r2SCAN run on O at the Ru(0001)/TiN(111) coincidence interface with Ti-terminated TiN, one solute per 1.01 nm² of interface, lattice-matched at 16:13 surface cells with a 13.9° twist, mismatch strain of 0.3% and 0.3% taken up by TiN (remark: not checked against measurements; an idealized interface, with no sites tried inside the TiN; the conductor would break within itself first) finished: ΔE_FS of an interstitial solute, bulk Ru site to Ru fracture surface (negative if bound) = -4.32 eV
r2SCAN run on N at the coincidence-site interface formed by Ru(0001) and WC-structure TaN(0001) with Ta termination, one solute per 1.01 nm² of interface, lattice-matched at 16:13 surface cells with a 13.9° twist, mismatch strain of 2.2% and 2.2% taken up by TaN (remark: not checked against measurements; an idealized interface, with no sites tried inside the TaN; the host has moments that may be an artifact; the conductor would break within itself first) finished: E_seg^FS, interstitial solute from bulk Ru to the TaN fracture surface (negative = bound) = -4.85 eV